We ran r²SCAN on GaMgScY [F-43m, #216] and found that its average interband contribution to Im(ε) in the 800–2500 nm range is 24.